We ran HSE06 hybrid DFT on a Ga vacancy with added 3 H near the interface of Al2O3 on As-terminated In0.5Ga0.5As(001) (5.4 Å into the In0.5Ga0.5As from interface 1, the upper As-terminated (001) face of In0.5Ga0.5As against Al2O3) (remark: one site in one model) and found that its net spin moment (charge state +1) is 1 μB and its largest Hirshfeld spin of one atom, on As (charge state +1) is 0.46 μB.

We ran HSE06 hybrid DFT on a V_O–H complex near the SiO₂/polar GaN interface (1.4 Å into the amorphous SiO2 from interface 2, the N face, (000-1), of GaN against SiO2) (remark: one site in one model; the passivant doesn't stay bonded at the defect) and found that its net spin moment (charge state +3) is 0.00 μB, its length of the H atom's shortest bond, to O (charge state +3) is 1.037 Å and its intrinsic atomic orbital (IAO) charge of the H atom (charge state +3) is 0.40 e.

We ran HSE06 hybrid DFT on O_i near the m-ZrO₂(001)/a-SiO₂ interface (3.6 Å into the monoclinic ZrO2 from interface 1, bonded to 1 O + 3 Zr at charge +2, bonded to 3 Zr at charge -2) (remark: one site in one model; its depth differs with its charge) and found that its net spin moment (charge state -1) is 1 μB, its length of the O atom's shortest bond, to Zr (charge state -1) is 2.093 Å, its intrinsic atomic orbital (IAO) charge of the O atom (charge state -1) is -0.63 e and its largest Hirshfeld spin of one atom, on O (charge state -1) is 0.52 μB.

We ran HSE06-D3(BJ) on r²SCAN+rVV10 geometries on single F atom on free-standing 1L h-BN with a 21.8° 5–7 tilt grain boundary and B–B bonds (the relaxed defect's two sides differ, and one is called the upper, where it lands from above) and found that its net spin moment is 1 μB.

We ran HSE06 hybrid DFT on interstitial O atom in the vicinity of the a-HfO₂/a-In₃GaZn₂O₈ interface (1.0 Å into the amorphous HfO2 from interface 1, bonded to 2 Hf + 1 O + 1 Zn at charge +2, bonded to 1 Hf + 1 In + 1 Zn at charge -2) (remark: one site in one model; the defect moves or rebonds away from this site) and found that its net spin moment (charge state +2) is 0.00 μB, its length of the O atom's shortest bond, to O (charge state +2) is 1.451 Å and its intrinsic atomic orbital (IAO) charge of the O atom (charge state +2) is -0.51 e.

We ran HSE06 hybrid DFT on Ga vacancy (V_Ga) near the heterojunction of pseudomorphic Al₀.₂₅Ga₀.₇₅N with GaN(0001) (3.6 Å into the GaN from interface 1, the Ga face, (0001), of GaN against Al0.25Ga0.75N, at a site bonded to 4 N) (remark: one site in one model) and found that its net spin moment (charge state -3) is 0.00 μB and its shortest distance across the vacancy, N-N (charge state -3) is 3.49 Å.

We ran HSE06 hybrid DFT on a Si vacancy near the interface of Si3N4 on Si(111) (3.7 Å into the Si from interface 1, at a site bonded to 4 Si) (remark: one site in one model) and found that its net spin moment (charge state +2) is 0.00 μB and its shortest distance across the vacancy, Si-Si (charge state +2) is 3.84 Å.

We ran HSE06 hybrid DFT on V_Ga near the interface of Al₂O₃ on Ga-terminated GaAs(001) (0.8 Å into the GaAs from interface 1, the upper cation-terminated (001) face of GaAs against Al2O3, at a site bonded to 2 As + 2 O) (remark: one site in one model) and found that its net spin moment (charge state -3) is 0.00 μB and its shortest distance across the vacancy, O-O (charge state -3) is 2.94 Å.

We ran HSE06 hybrid DFT on a single oxygen vacancy flanked by 2 N that substitute for 2 O, near the interface of amorphous Al₂O₃ on amorphous SiO₂ (1.2 Å into the amorphous Al2O3 from interface 1) (remark: one site in one model) and found that its net spin moment (charge state 0) is 0.00 μB.

We ran HSE06 hybrid DFT on Si_Ga near the Si₃N₄/GaN polar-face interfaces (1.5 Å into the GaN from interface 2, the N face, (000-1), of GaN against Si3N4, at a site bonded to 4 N) (remark: one site in one model) and found that its net spin moment (charge state +1) is 0.00 μB, its length of the Si atom's shortest bond, to N (charge state +1) is 1.688 Å and its intrinsic atomic orbital (IAO) charge of the Si atom (charge state +1) is 1.44 e.

When an O vacancy near the interface of amorphous La2O3 on amorphous HfO2 (3.2 Å into the amorphous HfO2 from interface 1, at a site bonded to 4 Hf) is calculated with HSE06 hybrid DFT (remark: one site in one model), the net spin moment (charge state 0) is 0.00 μB and the shortest distance across the vacancy, Hf-Hf (charge state 0) is 3.28 Å.

We ran HSE06+D3(BJ) on an O vacancy near the a-SiO₂/monolayer-MoS₂ interface (7.3 Å into the amorphous SiO2 from interface 2, at a site bonded to 2 Si) (remark: one site in one model) and found that its net spin moment (charge state +1) is 1 μB, its shortest distance across the vacancy, Si-Si (charge state +1) is 3.40 Å and its largest Hirshfeld spin of one atom, on Si (charge state +1) is 0.64 μB.

We ran r²SCAN+rVV10 on free-standing monolayer h-BN with a single B vacancy whose 3 rim atoms are replaced by O (in a periodic sheet of 71 atoms) and found that its net spin moment is 0.00 μB, its radius of the widest straight channel through the sheet (to the nuclei) is 1.54 Å, its out-of-plane buckling is 0.01 Å and its largest displacement of an atom as the defect relaxes is 0.10 Å.

When interstitial C near the interface of nitrided SiO2 on the polar faces of 4H-SiC (0.4 Å into the 4H-SiC from interface 1, the Si face, (0001), of 4H-SiC against nitrided SiO2, bonded to 4 Si at charge +2, bonded to 4 Si at charge -2) is calculated with HSE06 hybrid DFT (remark: one site in one model; the defect moves or rebonds away from this site), the net spin moment (charge state +1) is 1 μB, the length of the C atom's shortest bond, to Si (charge state +1) is 1.859 Å, the intrinsic atomic orbital (IAO) charge of the C atom (charge state +1) is -1.04 e and the largest Hirshfeld spin of one atom, on C (charge state +1) is 0.44 μB.

We ran HSE06 hybrid DFT on an N vacancy with 2 H atoms added near the interface between Si₃N₄ and the polar faces of Al₀.₂₅Ga₀.₇₅N (1.2 Å into the amorphous Si3N4 from interface 1, the metal face, (0001), of Al0.25Ga0.75N against Si3N4) (remark: one site in one model) and found that its net spin moment (charge state 0) is 1 μB and its largest Hirshfeld spin of one atom, on Ga (charge state 0) is 0.35 μB.

When intralayer Nb interstitial in free-standing monolayer 2H-WS₂ is calculated with HSE06 hybrid DFT (remark: the same atoms are lower as another defect; such sites, shapes and spins missed their lab check), the net spin moment (charge -1) is 0.0 μB, the distance from the Nb atom to its nearest neighbour, W (charge -1) is 2.28 Å and the Bader charge of the Nb atom (charge -1) is 1.31 e.

When interstitial H near the interface of Al2O3 on Al0.25Ga0.75N(0001) (5.1 Å into the amorphous Al2O3 from interface 1, the Ga face, (0001), of Al0.25Ga0.75N against Al2O3, bonded to 1 O at charge +1, bonded to 2 Al at charge -1) is calculated with HSE06 hybrid DFT (remark: one site in one model), the net spin moment (charge state +1) is 0.00 μB, the length of the H atom's shortest bond, to O (charge state +1) is 0.985 Å and the intrinsic atomic orbital (IAO) charge of the H atom (charge state +1) is 0.37 e.

When interstitial O atom in the vicinity of the a-Al₂O₃/a-InGaZnO₄ interface (1.5 Å into the amorphous InGaZnO4 from interface 2, bonded to 1 Al + 1 O at charge 0, bonded to 1 Al + 2 In at charge -2) is calculated with HSE06 hybrid DFT (remark: one site in one model), the net spin moment (charge state -1) is 1 μB, the length of the O atom's shortest bond, to Al (charge state -1) is 1.861 Å, the intrinsic atomic orbital (IAO) charge of the O atom (charge state -1) is -0.60 e and the largest Hirshfeld spin of one atom, on O (charge state -1) is 0.66 μB.

When a P vacancy near the interface of HfO2 on In-terminated InP(001) (4.9 Å into the InP from interface 2, the lower cation-terminated (001) face of InP against HfO2, at a site bonded to 4 In) is calculated with HSE06 hybrid DFT (remark: one site in one model), the net spin moment (charge state -2) is 1 μB, the shortest distance across the vacancy, In-In (charge state -2) is 3.08 Å and the largest Hirshfeld spin of one atom, on In (charge state -2) is 0.19 μB.

We ran HSE06 hybrid DFT on interstitial H near the SiO₂/Si(110) interface (4.4 Å into the amorphous SiO2 from interface 1, bonded to 1 O at charge +1, bonded to 1 Si at charge -1) (remark: one site in one model) and found that its net spin moment (charge state 0) is 1 μB, its intrinsic atomic orbital (IAO) charge of the H atom (charge state 0) is 0.02 e and its largest Hirshfeld spin of one atom, on H (charge state 0) is 0.80 μB.

When V_Si near the interface of HfO₂-capped SiO₂ on Si(110) (6.5 Å into the Si from interface 1, the upper (110) face of Si against SiO2, at a site bonded to 4 Si) is calculated with HSE06 hybrid DFT (remark: one site in one model), the net spin moment (charge state -2) is 0.00 μB and the shortest distance across the vacancy, Si-Si (charge state -2) is 2.56 Å.

We ran HSE06 hybrid DFT on an O vacancy near the interface of SiO2 on Ge(001) (2.8 Å into the amorphous SiO2 from interface 2, at a site bonded to 2 Si) (remark: one site in one model) and found that its net spin moment (charge state +1) is 1 μB, its shortest distance across the vacancy, Si-Si (charge state +1) is 3.93 Å and its largest Hirshfeld spin of one atom, on Si (charge state +1) is 0.67 μB.

We ran HSE06 hybrid DFT on interstitial O near the HfO₂/Ge(001) interface (0.5 Å into the Ge from interface 1, the upper (001) face of Ge against HfO2, bonded to 2 Ge at charge +2, bonded to 1 Ge + 1 Hf at charge -2) (remark: one site in one model) and found that its net spin moment (charge state +1) is 1 μB, its length of the O atom's shortest bond, to Ge (charge state +1) is 1.747 Å, its intrinsic atomic orbital (IAO) charge of the O atom (charge state +1) is -0.79 e and its largest Hirshfeld spin of one atom, on Ge (charge state +1) is 0.41 μB.

We ran HSE06 hybrid DFT on near-interface O vacancy in HfO₂/GaN(0001) (1.9 Å into the amorphous HfO2 from interface 2, the N face, (000-1), of GaN against HfO2, at a site bonded to 2 Hf) (remark: one site in one model) and found that its net spin moment (charge state -2) is 0.00 μB and its shortest distance across the vacancy, Hf-Hf (charge state -2) is 2.97 Å.